Calculated properties

reaction of Ta(CH3O)2(OH)3 with H2O to form Ta(CH3O)(OH)4 and CH3OH in the gas phase
functional: ωB97M-V//ωB97X-D3(BJ)
remark: this method missed its lab check on transition metals' reaction enthalpies
heat of reaction ΔH at 298 K: 13.4 kJ/mol
ΔGr at 1 bar and 100 °C: 6.5 kJ/mol
ΔGr at 1 bar and 200 °C: 4.3 kJ/mol
ΔGr at 1 bar and 300 °C: 2.0 kJ/mol
ΔGr at 1 bar and 400 °C: -0.3 kJ/mol

reaction of W(OH)Cl5 with H2O to form W(OH)2Cl4 and HCl in the gas phase
functional: r2SCAN-D4//ωB97X-D3(BJ)
remark: the same calculation in ωB97M-V missed its lab check on transition metals' reaction enthalpies
heat of reaction ΔH at 298 K: -25.0 kJ/mol

the gas-phase protolysis ReCl5 + N2H4 → Re(NH2NH)Cl4 + HCl
functional: PBE0-D3(BJ)//ωB97X-D3(BJ)
remark: the same calculation in ωB97M-V missed its lab check on transition metals' reaction enthalpies; strong spin-orbit coupling is left out
heat of reaction ΔH at 298 K: -76.7 kJ/mol

gas-phase ligand exchange between WH2(O)F2 and SiH4 to form WH3(O)F and SiH3F
functional: ωB97M-V//ωB97X-D3(BJ)
remark: not checked against measurements
heat of reaction ΔH at 298 K: -33.5 kJ/mol
ΔGr at 1 bar and 100 °C: -38.4 kJ/mol
ΔGr at 1 bar and 200 °C: -39.6 kJ/mol
ΔGr at 1 bar and 300 °C: -40.8 kJ/mol
ΔGr at 1 bar and 400 °C: -41.9 kJ/mol

gas-phase ligand exchange Ti(N(CH3)2)2Cl2 + SiH2Cl2 → Ti(N(CH3)2)Cl3 + SiH2ClN(CH3)2
functional: PW6B95-D3(BJ)//ωB97X-D3(BJ)
remark: not checked against measurements
heat of reaction ΔH at 298 K: -28.7 kJ/mol

gas-phase ligand exchange between WH2(O)F2 and BH3 to form WH3(O)F and BH2F
functional: PW6B95-D3(BJ)//ωB97X-D3(BJ)
remark: not checked against measurements
heat of reaction ΔH at 298 K: -61.0 kJ/mol

the gas-phase ligand exchange PtH(CH3)(CO)2 + SiH4 → PtH2(CO)2 + SiH3CH3
functional: r2SCAN-D4//ωB97X-D3(BJ)
remark: not checked against measurements
heat of reaction ΔH at 298 K: -48.2 kJ/mol

gas-phase ligand exchange between TiF4 and SiCl(CH3)3 to form TiClF3 and SiF(CH3)3
functional: PW6B95-D3(BJ)//ωB97X-D3(BJ)
remark: not checked against measurements
heat of reaction ΔH at 298 K: -14.3 kJ/mol

the gas-phase reaction Ru(cyclo[CHCHCHCHN])(EtCp) + Si(O)(OSiH3)3 → Ru(cyclo[C(CHCH3)CHCHCHCH])(cyclo[CHCHCHCHN]) + Si(OH)(OSiH3)3, second reactant: a molecular model of a non-bridging oxygen, which is an Si-O radical; surface modeled: silica
functional: ωB97M-V//ωB97X-D3(BJ)
remark: not checked against measurements
heat of reaction ΔH at 298 K: -125.8 kJ/mol
ΔGr at 1 bar and 100 °C: -127.9 kJ/mol
ΔGr at 1 bar and 200 °C: -128.8 kJ/mol
ΔGr at 1 bar and 300 °C: -130.0 kJ/mol
ΔGr at 1 bar and 400 °C: -131.3 kJ/mol

gas-phase reaction between Sn(CH3)4 and SiF2 yielding the insertion product Sn(SiF2CH3)(CH3)3
functional: r2SCAN-D4//ωB97X-D3(BJ)
heat of reaction ΔH at 298 K: -194.5 kJ/mol

reaction of Rh(OH)2Cl with H2O to form Rh(OH)3 and HCl in the gas phase
functional: r2SCAN-D4//ωB97X-D3(BJ)
remark: the same calculation in ωB97M-V missed its lab check on transition metals' reaction enthalpies
heat of reaction ΔH at 298 K: 44.0 kJ/mol

reaction of Si(OCH3)4 with N2H4 to form Si(NHNH2)(OCH3)3 and CH3OH in the gas phase
functional: ωB97M-V//ωB97X-D3(BJ)
heat of reaction ΔH at 298 K: 49.5 kJ/mol
ΔGr at 1 bar and 100 °C: 43.9 kJ/mol
ΔGr at 1 bar and 200 °C: 41.9 kJ/mol
ΔGr at 1 bar and 300 °C: 39.9 kJ/mol
ΔGr at 1 bar and 400 °C: 37.7 kJ/mol

gas-phase oxidative addition Ru(PhEt) + H2S → RuH(PhEt)(SH), PhEt: ethylbenzene
functional: PBE0-D3(BJ)//ωB97X-D3(BJ) (ωB97X-V for some structures)
remark: the same calculation in ωB97M-V missed its lab check on transition metals' reaction enthalpies
heat of reaction ΔH at 298 K: -239.3 kJ/mol

oxidative addition RuCl2(CO)2(g) + H2O(g) → RuH(OH)Cl2(CO)2(g)
functional: ωB97M-V//ωB97X-D3(BJ)
remark: this method missed its lab check on transition metals' reaction enthalpies
heat of reaction ΔH at 298 K: 93.9 kJ/mol
ΔGr at 1 bar and 100 °C: 149.4 kJ/mol
ΔGr at 1 bar and 200 °C: 164.0 kJ/mol
ΔGr at 1 bar and 300 °C: 178.5 kJ/mol
ΔGr at 1 bar and 400 °C: 192.7 kJ/mol

the gas-phase silylation Pt(CH3)2(cod) + SiHCl3 → Pt(SiCl3)(CH3)(cod) + CH4, cod: 1,5-cyclooctadiene
functional: PBE0-D3(BJ)//ωB97X-D3(BJ)
remark: not checked against measurements
heat of reaction ΔH at 298 K: -137.0 kJ/mol

abstraction AlH(CH3)2(g) + CF3(g) → AlH(CH2)(CH3)(g) + CHF3(g)
functional: PW6B95-D3(BJ)//ωB97X-D3(BJ)
heat of reaction ΔH at 298 K: -26.8 kJ/mol

reaction of SiH2ClOH with H2O to form SiH2(OH)2 and HCl in the gas phase
functional: PBE0-D3(BJ)//ωB97X-D3(BJ)
heat of reaction ΔH at 298 K: -1.0 kJ/mol

gas-phase ligand exchange between SiF4 and SiH2Cl2 to form SiHF3 and SiHCl2F
functional: ωB97M-V//ωB97X-D3(BJ)
remark: not checked against measurements
heat of reaction ΔH at 298 K: -2.0 kJ/mol
ΔGr at 1 bar and 100 °C: -9.0 kJ/mol
ΔGr at 1 bar and 200 °C: -10.8 kJ/mol
ΔGr at 1 bar and 300 °C: -12.7 kJ/mol
ΔGr at 1 bar and 400 °C: -14.5 kJ/mol

reaction of MoO2BrF with HF to form MoO2F2 and HBr in the gas phase
functional: ωB97M-V//ωB97X-D3(BJ)
remark: this method missed its lab check on transition metals' reaction enthalpies
heat of reaction ΔH at 298 K: -0.8 kJ/mol
ΔGr at 1 bar and 100 °C: 0.5 kJ/mol
ΔGr at 1 bar and 200 °C: 0.8 kJ/mol
ΔGr at 1 bar and 300 °C: 1.2 kJ/mol
ΔGr at 1 bar and 400 °C: 1.6 kJ/mol

the gas-phase insertion Pt(CH3)3Cp + SiF2 → Pt(SiF2CH3)(CH3)2Cp
functional: PW6B95-D3(BJ)//ωB97X-D3(BJ)
remark: the same calculation in ωB97M-V missed its lab check on transition metals' reaction enthalpies
heat of reaction ΔH at 298 K: -284.1 kJ/mol

GaF3 + HN(CH3)2 → Ga(N(CH3)2)F2 + HF (protonolysis, gas phase)
functional: ωB97M-V//ωB97X-D3(BJ)
heat of reaction ΔH at 298 K: 21.1 kJ/mol
ΔGr at 1 bar and 100 °C: 27.4 kJ/mol
ΔGr at 1 bar and 200 °C: 29.3 kJ/mol
ΔGr at 1 bar and 300 °C: 31.0 kJ/mol
ΔGr at 1 bar and 400 °C: 32.7 kJ/mol

the gas-phase protolysis Mo(OH)3Cl2 + H2O → Mo(OH)4Cl + HCl
functional: PBE0-D3(BJ)//ωB97X-D3(BJ)
remark: the same calculation in ωB97M-V missed its lab check on transition metals' reaction enthalpies
heat of reaction ΔH at 298 K: 16.5 kJ/mol

gas-phase reaction between Si(OCH3)4 and atomic O yielding Si(OCH2)(OCH3)3 and OH by abstraction
functional: PW6B95-D3(BJ)//ωB97X-D3(BJ)
heat of reaction ΔH at 298 K: -25.7 kJ/mol

reaction of Ti(CH3)Cl3 with HI to form Ti(CH3)Cl2I and HCl in the gas phase
functional: ωB97M-V//ωB97X-D3(BJ)
remark: this method missed its lab check on transition metals' reaction enthalpies
heat of reaction ΔH at 298 K: 17.4 kJ/mol
ΔGr at 1 bar and 100 °C: 15.2 kJ/mol
ΔGr at 1 bar and 200 °C: 14.8 kJ/mol
ΔGr at 1 bar and 300 °C: 14.5 kJ/mol
ΔGr at 1 bar and 400 °C: 14.2 kJ/mol

abstraction Pt(CH3)2(CO)2(g) + OH(g) → Pt(CH2)(CH3)(CO)2(g) + H2O(g)
functional: PBE0-D3(BJ)//ωB97X-D3(BJ)
remark: the same calculation in ωB97M-V missed its lab check on transition metals' reaction enthalpies
heat of reaction ΔH at 298 K: -83.7 kJ/mol

gas-phase protolysis Ti(N(CH3)2)3Cp + HI → Ti(N(CH3)2)2CpI + HN(CH3)2
functional: r2SCAN-D4//ωB97X-D3(BJ)
remark: the same calculation in ωB97M-V missed its lab check on transition metals' reaction enthalpies
heat of reaction ΔH at 298 K: -99.9 kJ/mol

reaction CpNi(NO)(g) + HCOOH(g) → Ni(HCOO)(NO)(g) + C5H6(g)
functional: ωB97M-V//ωB97X-D3(BJ)
remark: this method missed its lab check on transition metals' reaction enthalpies; spin-contaminated
heat of reaction ΔH at 298 K: 55.1 kJ/mol
ΔGr at 1 bar and 100 °C: 47.2 kJ/mol
ΔGr at 1 bar and 200 °C: 45.1 kJ/mol
ΔGr at 1 bar and 300 °C: 43.0 kJ/mol
ΔGr at 1 bar and 400 °C: 41.0 kJ/mol

reaction of WCl6 with HBr to form WBrCl5 and HCl in the gas phase
functional: PW6B95-D3(BJ)//ωB97X-D3(BJ)
remark: the same calculation in ωB97M-V missed its lab check on transition metals' reaction enthalpies
heat of reaction ΔH at 298 K: -1.5 kJ/mol

gas-phase reaction between Al(CH3)3 and atomic Br yielding Al(CH2)(CH3)2 and HBr by abstraction
functional: r2SCAN-D4//ωB97X-D3(BJ)
heat of reaction ΔH at 298 K: 29.0 kJ/mol

the gas-phase abstraction Si(CH3)3(N(CH3)2) + CF3 → Si(CH2)(CH3)2(N(CH3)2) + CHF3
functional: r2SCAN-D4//ωB97X-D3(BJ)
heat of reaction ΔH at 298 K: -17.2 kJ/mol

gas-phase abstraction by O from Sb(N(CH3)2)3, giving Sb(CH3NCH2)(N(CH3)2)2 + OH
functional: r2SCAN-D4//ωB97X-D3(BJ)
heat of reaction ΔH at 298 K: -76.5 kJ/mol

the gas-phase ligand exchange SnCl2 + SiH(CH3)3 → SnHCl + SiCl(CH3)3
functional: PW6B95-D3(BJ)//ωB97X-D3(BJ)
remark: not checked against measurements
heat of reaction ΔH at 298 K: 38.9 kJ/mol